| formula | symmetry | case | method | result |
|---|---|---|---|---|
| Li2ZnTiO4 | P4/nmm | - | r²SCAN | density 4.41 g/cm³; signed distance to the hull of all other phases (positive above) 63 meV atom⁻¹; cohesive energy (E_coh) 5.08 eV atom⁻¹ |
| Pb2BiO2I3 | P4mm | - | r2SCAN+rVV10 | E_f -1.0 eV atom⁻¹ |
| RbTiF5 | R32 | - | r2SCAN+U | cell volume per atom 19 Å^3/atom |
| Mn3Hf2N4 | Cm | - | r²SCAN | E_f -1.1 eV atom⁻¹ |
| SrLaAsTe | R3m | - | HSE | calculated Eg (direct) 1.81 eV |
| Tl2PbSb2O5 | Cm | no spin | vdW-DF-cx | cell volume per atom 20 Å^3/atom |
| ScCoC2 | P4/nmm | - | r²SCAN | density 5.31 g/cm³; signed distance to the hull of all other phases (positive above) 9 meV atom⁻¹; cohesive energy (E_coh) 6.34 eV atom⁻¹; density of states at the Fermi level 0.11 per eV per atom |
| vacancy-ordered double perovskite cesium tellurium bromide | Fm-3m | - | HSEsol | magnetic moment 0.0 Bohr magnetons per atom |
| SnH4 | I-42m | - | rev-vdW-DF2 | E_f 0.3 eV atom⁻¹ |
| FeBrF2 | C2221 | - | r2SCAN+U | magnetic moment 0.0 Bohr magnetons per atom |
| Ta2Co5Ir | P4/mmm | - | r2SCAN with spin-orbit coupling, self-consistent | self-consistent r2SCAN magnetocrystalline anisotropy constant K 1.68 MJ/m³; MCA energy per magnetic atom calculated self-consistently with r²SCAN 0.209 meV |
| SnTaF7 | P21 | - | r2SCAN+rVV10 | calculated Eg (direct) 4.49 eV |
| half-Heusler LiAlSn | F-43m | - | GGA-PBE | density 3.77 g/cm³; signed distance to the hull of all other phases (positive above) 44 meV atom⁻¹; cohesive energy (E_coh) 2.92 eV atom⁻¹ |
| RbFeTi3O8 | Cm | - | r2SCAN+U | magnetic moment 0.0 Bohr magnetons per atom |
| BaAg2O2 | I41/amd | - | GGA-PBEsol | cell volume per atom 18 Å^3/atom |
| PdGeF8 | C2 | gap: HSE06, wavelength: 589, thickness: 500 | r2SCAN with independent particles and HSE06's gap, at long wavelengths | independent-particle refractive index in the long-wavelength limit 1.72; independent-particle birefringence Δn in the long-wavelength limit 0.043 |